Simulation summary

1. CaLa$_{12}$In$_3$ in No. 123: r²SCAN intraband plasma frequency 2.53 eV, rms Fermi velocity ⟨v_F²⟩^(1/2) 2.59 ×10⁵ m/s, bulk resistivity × electron mean free path 22.4 ×10⁻¹⁶ Ω m², lowest Drude plasma frequency 1.87 eV, ω$_p$,max 2.80 eV, ρ × λ (best axis) 18.9 ×10⁻¹⁶ Ω m²
2. Ca$_3$Ta$_3$VN$_8$ in No. 166: r²SCAN intraband plasma frequency 2.42 eV, rms Fermi velocity ⟨v_F²⟩^(1/2) 3.04 ×10⁵ m/s, bulk resistivity × electron mean free path 30.8 ×10⁻¹⁶ Ω m², lowest Drude plasma frequency 2.13 eV, ω$_p$,max 2.55 eV, ρ × λ (best axis) 27.2 ×10⁻¹⁶ Ω m²
3. MgAgAs-type YbPdSb: r²SCAN intraband plasma frequency 3.40 eV, rms Fermi velocity ⟨v_F²⟩^(1/2) 1.81 ×10⁵ m/s, bulk resistivity × electron mean free path 16.7 ×10⁻¹⁶ Ω m², transport spin polarisation 29 %
4. SrAg2ZnGa in Imm2: r²SCAN intraband plasma frequency 5.42 eV, rms Fermi velocity ⟨v_F²⟩^(1/2) 7.98 ×10⁵ m/s, bulk resistivity × electron mean free path 14.0 ×10⁻¹⁶ Ω m², lowest Drude plasma frequency 4.29 eV, ω$_p$,max 5.99 eV, ρ × λ (best axis) 11.4 ×10⁻¹⁶ Ω m²
5. Nb$_{10}$Ge$_6$B in No. 162: r²SCAN intraband plasma frequency 3.09 eV, rms Fermi velocity ⟨v_F²⟩^(1/2) 3.82 ×10⁵ m/s, bulk resistivity × electron mean free path 20.6 ×10⁻¹⁶ Ω m², lowest Drude plasma frequency 2.94 eV, ω$_p$,max 3.17 eV, ρ × λ (best axis) 19.7 ×10⁻¹⁶ Ω m²
6. Cu(O$_2$)F in No. 20: r²SCAN+rVV10 intraband plasma frequency 1.12 eV, rms Fermi velocity ⟨v_F²⟩^(1/2) 2.03 ×10⁵ m/s, bulk resistivity × electron mean free path 83.3 ×10⁻¹⁶ Ω m², lowest Drude plasma frequency 1.01 eV, ω$_p$,max 1.21 eV, ρ × λ (best axis) 64.5 ×10⁻¹⁶ Ω m²
7. Ti$_3$Ta$_2$Al$_2$ in No. 166: r²SCAN intraband plasma frequency 1.86 eV, rms Fermi velocity ⟨v_F²⟩^(1/2) 1.58 ×10⁵ m/s, bulk resistivity × electron mean free path 25.6 ×10⁻¹⁶ Ω m², lowest Drude plasma frequency 1.56 eV, ω$_p$,max 1.99 eV, ρ × λ (best axis) 23.5 ×10⁻¹⁶ Ω m²
8. Co$_2$Ir in No. 12: r²SCAN intraband plasma frequency 5.99 eV, rms Fermi velocity ⟨v_F²⟩^(1/2) 4.54 ×10⁵ m/s, bulk resistivity × electron mean free path 7.14 ×10⁻¹⁶ Ω m², lowest Drude plasma frequency 5.53 eV, ω$_p$,max 6.31 eV, ρ × λ (best axis) 6.26 ×10⁻¹⁶ Ω m²